Calculated properties

When intermediate II of the aqueous-phase hydrolysis of Si–O in SiF3–OSiH3 (SiO2 cluster) (1 further explicit water, in pure water, associative path; at this point: adduct) is calculated with ωB97M-V/SMD//B3LYP-D4, the Si–O(leaving group) Wiberg bond index is 0.40, the intrinsic atomic orbital (IAO) charge on the Si center is 2.04 e and the IAO partial charge of the leaving oxygen atom is -0.85 e. We ran ωB97M-V/SMD//B3LYP-D4 on the 1st intermediate of Si-O cleavage by aq. HF2⁻ (Si(OSiH3)F2-OSiH3, cluster model for SiO2) (no further explicit waters, etchant at 1 mol/L, associative path; at this point: adduct) and found that its Si–O(leaving group) Wiberg bond index is 0.70, its intrinsic atomic orbital (IAO) charge on the Si center is 2.00 e and its IAO partial charge of the leaving oxygen atom is -1.02 e. We ran ωB97M-V/SMD//B3LYP-D4 on the intermediate in the aqueous cleavage of the Si-O bond of Si(CH3)3-OH (a cluster model of a low-k organosilicate) by OH⁻ (3 further explicit waters, etchant at 1 mol/L, associative path; at this point: adduct) and found that its Si–O(leaving group) Wiberg bond index is 0.40, its intrinsic atomic orbital (IAO) charge on the Si center is 1.52 e and its IAO partial charge of the leaving oxygen atom is -0.86 e. When the first transition state in the aqueous cleavage of the Si-O bond of SiH(CH3)2-OSiH3 (a cluster model of a silylated oxide or low-k film) by F⁻ (3 further explicit waters, etchant at 1 mol/L, associative path; at this point: Si-F forms) is calculated with ωB97M-V/SMD//B3LYP-D4, the Si–O(leaving group) Wiberg bond index is 0.56, the intrinsic atomic orbital (IAO) charge on the Si center is 1.37 e, the IAO partial charge of the leaving oxygen atom is -1.01 e and the Wiberg bond order (WBO) of the forming silicon–fluorine bond is 0.20. When the intermediate in the aqueous cleavage of the Si-O bond of Si(OSiH3)(CH3)2-OSiH3 (a cluster model of a low-k organosilicate) by F⁻ with NH4⁺ (3 further explicit waters, etchant at 1 mol/L, its parts already together, associative path; at this point: adduct) is calculated with ωB97M-V/SMD//B3LYP-D4, the Si–O(leaving group) Wiberg bond index is 0.52, the intrinsic atomic orbital (IAO) charge on the Si center is 1.66 e, the IAO partial charge of the leaving oxygen atom is -1.02 e and the bond order (Wiberg) of the new Si–F linkage is 0.33. When the second transition state in the aqueous cleavage of the Si-O bond of Si(CH3)2-O in the ring Si(CH3)2O(SiH2O) (a cluster model of a low-k organosilicate) by F⁻ (3 further explicit waters, etchant at 1 mol/L, associative path; at this point: Si-O breaks) is calculated with ωB97M-V/SMD//B3LYP-D4, the Si–O(leaving group) Wiberg bond index is 0.27, the intrinsic atomic orbital (IAO) charge on the Si center is 1.70 e and the IAO partial charge of the leaving oxygen atom is -1.14 e. We ran ωB97M-V/SMD//B3LYP-D4 on transition state 2 of the aqueous-phase Si(OH)2F-OSi(OH)3 + H3PO4 reaction (Si–O scission, cluster model of SiO2) (4 further explicit waters, etchant at 1 mol/L, associative path; at this point: H transfer) and found that its Si–O(leaving group) Wiberg bond index is 0.41, its intrinsic atomic orbital (IAO) charge on the Si center is 1.93 e and its IAO partial charge of the leaving oxygen atom is -0.92 e. When the first transition state in the aqueous cleavage of the Si-O bond of Si(OH)3-OSi(OH)3 (a cluster model of SiO2) by H3PO4 (4 further explicit waters, etchant at 1 mol/L, associative path; at this point: Si-O forms and H transfer) is calculated with ωB97M-V/SMD//B3LYP-D4, the Si–O(leaving group) Wiberg bond index is 0.71, the intrinsic atomic orbital (IAO) charge on the Si center is 1.92 e, the IAO partial charge of the leaving oxygen atom is -1.02 e and the Wiberg bond order (WBO) of the forming silicon–oxygen bond is 0.21. We ran ωB97M-V/SMD//B3LYP-D4 on the second intermediate in the aqueous cleavage of the Si-O bond of Si(OH)2F-OSi(OH)3 (a cluster model of SiO2) by acid hydrolysis with H3O⁺ (1 further explicit water, etchant at 1 mol/L, associative path; at this point: adduct) and found that its Si–O(leaving group) Wiberg bond index is 0.36, its intrinsic atomic orbital (IAO) charge on the Si center is 1.97 e and its IAO partial charge of the leaving oxygen atom is -0.82 e. We ran ωB97M-V/SMD//B3LYP-D4 on the first transition state in the aqueous cleavage of the Si-O bond of Si(OH)2-O in the ring Si(OH)2O(SiH2O)2 (a cluster model of strained SiO2) by HO2⁻ (keeping its O-O bond) (3 further explicit waters, etchant at 1 mol/L, associative path; at this point: Si-O forms) and found that its Si–O(leaving group) Wiberg bond index is 0.67, its intrinsic atomic orbital (IAO) charge on the Si center is 1.88 e, its IAO partial charge of the leaving oxygen atom is -1.02 e and its Wiberg bond order (WBO) of the forming silicon–oxygen bond is 0.20. When the fifth intermediate in the aqueous cleavage of the Si-O bond of Si(NH2)2(OH)-OSiH3 (a cluster model of silicon oxynitride) by water (helped by NH3) (3 further explicit waters, etchant at 1 mol/L, associative path; at this point: adduct) is calculated with ωB97M-V/SMD//B3LYP-D4, the Si–O(leaving group) Wiberg bond index is 0.56, the intrinsic atomic orbital (IAO) charge on the Si center is 1.78 e and the IAO partial charge of the leaving oxygen atom is -1.03 e. We ran ωB97M-V/SMD//B3LYP-D4 on the fourth transition state in the aqueous cleavage of the Si-O bond of Si(CH2CH2CF3)(OH)2-OSiH3 (a cluster model of a low-k film or a silane's monolayer) by HF with H3O⁺ (3 further explicit waters, etchant at 1 mol/L, its parts already together, associative path; at this point: Si-O breaks) and found that its Si–O(leaving group) Wiberg bond index is 0.22, its intrinsic atomic orbital (IAO) charge on the Si center is 1.85 e and its IAO partial charge of the leaving oxygen atom is -0.86 e. We ran ωB97M-V/SMD//B3LYP-D4 on the first transition state in the aqueous cleavage of the Si-O bond of Si(CH3)(OH)2-OSi(OH)3 (a cluster model of a low-k organosilicate) by HO2⁻ (keeping its O-O bond) (3 further explicit waters, etchant at 1 mol/L, associative path; at this point: Si-O forms) and found that its Si–O(leaving group) Wiberg bond index is 0.69, its intrinsic atomic orbital (IAO) charge on the Si center is 1.81 e, its IAO partial charge of the leaving oxygen atom is -1.02 e and its Wiberg bond order (WBO) of the forming silicon–oxygen bond is 0.21. When the second transition state in the aqueous cleavage of the Si-O bond of Si(OH)3-OH by HF with H3PO4 (3 further explicit waters, etchant at 1 mol/L, its parts already together, associative path; at this point: H transfer) is calculated with ωB97M-V/SMD//B3LYP-D4, the Si–O(leaving group) Wiberg bond index is 0.67. When the second intermediate in the aqueous cleavage of the Si-O bond of SiF3-OGa(OH)2(H2O) (a cluster model of a silicate of Ga) by HF (3 further explicit waters, etchant at 1 mol/L, associative path; at this point: adduct) is calculated with ωB97M-V/SMD//B3LYP-D4, the Si–O(leaving group) Wiberg bond index is 0.60, the intrinsic atomic orbital (IAO) charge on the Si center is 2.08 e and the IAO partial charge of the leaving oxygen atom is -0.85 e. When transition state no. 3 for Si-O bond cleavage of the SiO2 cluster model Si(OH)3-OSi(OH)2F by aqueous H3O⁺-assisted acid hydrolysis (3 further explicit waters, etchant at 1 mol/L, associative path; at this point: Si-O breaks and H transfer) is calculated with ωB97M-V/SMD//B3LYP-D4 (remark: a structure keeps a stray imaginary mode), the Si–O(leaving group) Wiberg bond index is 0.32, the intrinsic atomic orbital (IAO) charge on the Si center is 1.90 e and the IAO partial charge of the leaving oxygen atom is -0.86 e.